crystal & symmetry & case & method & result \\
\hline
Sc2AgGeN4 & P-6m2 & - & PET-MAD-S 1.6 (machine-learned potential) & atomic volume 12.9 Å³ per atom \\
ThTi2O6 & C2/c & +0.5% uniaxial strain along [010] & PBEsol & average electron effective mass 2.80 m₀ \\
scandium gallium oxide (ScGaO$_3$) & Pm$\bar{3}$m & - & PBEsol & computed electronic band gap 1.37 eV \\
Na6MnV2F18 & P1 & - & r²SCAN & net spin moment 0.18 μB per atom \\